{"formula": "BiPSe4", "sg": "Cmcm, orthorhombic", "xc": "r2SCAN meta-GGA", "mean electron effective mass [electron masses]": 0.72}
{"formula": "WMoS3Se", "sg": "P3m1, trigonal", "xc": "rev-vdW-DF2", "mean electron effective mass [electron masses]": 0.74}
{"formula": "WMoO4", "sg": "P-6m2, hexagonal", "xc": "r2SCAN+rVV10", "mean electron effective mass [electron masses]": 0.64}
{"formula": "LaCuOSe", "sg": "P4/nmm, tetragonal", "xc": "DFT (PBEsol)", "mean electron effective mass [electron masses]": 0.55}
{"formula": "H2HgGeO4", "sg": "Pmc21, orthorhombic", "xc": "DFT (PBEsol)", "mean electron effective mass [electron masses]": 0.23}
{"formula": "TiSiO4", "sg": "Cmmm, orthorhombic", "xc": "PBEsol+U", "mean electron effective mass [electron masses]": 0.86}
{"formula": "CaCO3", "sg": "Pnma, orthorhombic", "case": "+1.6% biaxial strain parallel to (001), zero out-of-plane strain", "xc": "DFT (PBEsol)", "remark": "doubtful: the differences between the cells may be largely numerical noise or rounding", "mean electron effective mass [electron masses]": 1.40}
{"formula": "MoSeTe", "sg": "P-6m2", "xc": "DFT-LDA", "remark": "doubtful", "mean electron effective mass [electron masses]": 0.45}
{"formula": "cubic antiperovskite Na3OCl", "xc": "DFT (PBEsol)", "mean electron effective mass [electron masses]": 0.35}
{"formula": "Pb2Ge3C5", "sg": "C2", "case": "on the lattice of Pb2Si3C5", "xc": "DFT (PBE)", "mean electron effective mass [electron masses]": 0.18}
{"formula": "Li8SrCaB4O12", "sg": "P2/m, monoclinic", "case": "sheared by +4.5% between the [001] and [010] axes", "xc": "DFT (PBE)", "mean electron effective mass [electron masses]": 0.61}
{"formula": "YSc2InN4", "sg": "R-3m", "xc": "DFT (PBEsol)", "mean electron effective mass [electron masses]": 0.38}
{"formula": "SnSi4C5", "sg": "P3m1, trigonal", "xc": "GFN1-xTB (tight binding)", "mean electron effective mass [electron masses]": 0.59}
{"formula": "LuGa2AlS6", "sg": "R3, rhombohedral", "xc": "rev-vdW-DF2", "mean electron effective mass [electron masses]": 0.22}
{"formula": "PbMgSeTe", "sg": "P3m1, trigonal", "xc": "DFT-LDA", "mean electron effective mass [electron masses]": 0.38}
{"formula": "Cu3TeS3Cl", "sg": "R3m, rhombohedral", "case": "(0001) in-plane biaxial strain of +1%", "xc": "WC", "remark": "doubtful", "mean electron effective mass [electron masses]": 0.35}
{"formula": "BN", "sg": "Fmm2, orthorhombic", "case": "under uniaxial strain of +2.4% in the [100] direction, other dimensions fixed", "xc": "GFN1-xTB (tight binding)", "mean electron effective mass [electron masses]": 0.98}
{"formula": "HfZrO4", "sg": "Pmmn, orthorhombic", "case": "sheared by +2.25% between the [100] and [001] axes", "xc": "vdW-DF2", "remark": "doubtful: the differences between the cells may be largely numerical noise or rounding", "mean electron effective mass [electron masses]": 0.99}
{"formula": "Pb2Se2VO8Cl", "sg": "P21, monoclinic", "case": "sheared by +1.5% between the [010] and [100] axes", "xc": "DFT (PBEsol)", "remark": "doubtful", "mean electron effective mass [electron masses]": 2.07}
{"formula": "Mg2ZrTiO6", "sg": "I4/m", "xc": "r2SCAN+rVV10", "mean electron effective mass [electron masses]": 0.96}
{"formula": "MgZnSe2", "sg": "P3m1, trigonal", "xc": "optB88-vdW", "mean electron effective mass [electron masses]": 0.14}
{"formula": "Mg4GeHfO8", "sg": "P3m1", "xc": "DFT (PBEsol)", "mean electron effective mass [electron masses]": 0.42}
{"formula": "SnGe2N4", "sg": "Pm", "case": "-0.75% uniaxial strain along [100]", "xc": "DFT (PBE)", "mean electron effective mass [electron masses]": 0.18}
{"formula": "Pb7S6Se", "sg": "C2/m, monoclinic", "case": "uniaxial [001] strain of +1%", "xc": "mBJ", "remark": "doubtful", "mean electron effective mass [electron masses]": 0.22}
{"formula": "NbNO5", "sg": "P4/nmm, tetragonal", "xc": "r2SCAN meta-GGA", "mean electron effective mass [electron masses]": 0.73}
{"formula": "γ-Zn3P2O8", "sg": "P21/c, monoclinic", "case": "under uniaxial strain of +2% in the [010] direction, other dimensions fixed", "xc": "DFT-LDA", "mean electron effective mass [electron masses]": 0.42}
{"formula": "SrAlSnH", "sg": "P3m1, trigonal", "xc": "SCAN", "mean electron effective mass [electron masses]": 0.27}
{"formula": "InAlS3", "sg": "R3c", "xc": "DFT (PBEsol)", "mean electron effective mass [electron masses]": 0.14}
{"formula": "BaSrZr2O6", "sg": "Amm2, orthorhombic", "xc": "DFT (PBE)", "mean electron effective mass [electron masses]": 0.54}
{"formula": "Mn2AsCl", "sg": "P-6m2, hexagonal", "xc": "DFT (PBE)", "mean electron effective mass [electron masses]": 1.66}
{"formula": "Al8P7As", "sg": "R3m, rhombohedral", "case": "(0001) in-plane biaxial strain of -0.75%", "xc": "DFT (PBE)", "mean electron effective mass [electron masses]": 0.33}
{"formula": "CsGeI3", "sg": "P4/mbm, tetragonal", "xc": "DFT (PBE)", "mean electron effective mass [electron masses]": 0.12}